First-principles data

crystal, space group, theory, remark, result
tetragonal NiRhSi₂, P4mm, r²SCAN, -, "hyperbolic bandwidth 0.00 eV; mean ε2 over 800–2500 nm (interband only, no Drude term) 13"
monoclinic silver hexafluorosilicate (Ag₂SiF₆), C2/m, r²SCAN, -, second-order elastic constant C11 33.8 GPa; second-order elastic constant C12 19.4 GPa; second-order elastic constant C13 18.3 GPa; second-order elastic constant C22 42.6 GPa; second-order elastic constant C23 24.2 GPa; second-order elastic constant C33 47.3 GPa
Na2DyHoTe4, P2/m, r2SCAN+rVV10 shifted to the HSE06 gap, 4f levels left out, theoretical absorption onset relative to the band gap 1.09 eV; direct absorption onset at α = 10 μm⁻¹ 2.94 eV; direct absorption coefficient at 589 nm 0.00 per μm; maximum theoretical PV efficiency for a 0.5-micrometer-thick absorber (direct absorption only) 3.6 %
trigonal YBiTeO₆, P3̄1c, r2SCAN shifted to the HSE06 gap + spin-orbit coupling, -, direct absorption onset at α = 1 μm⁻¹ 3.19 eV; theoretical absorption onset relative to the band gap 0.11 eV; direct absorption onset at α = 10 μm⁻¹ 3.74 eV; direct absorption coefficient at 589 nm 0.00 per μm; maximum theoretical PV efficiency for a 0.5-micrometer-thick absorber (direct absorption only) 2.8 %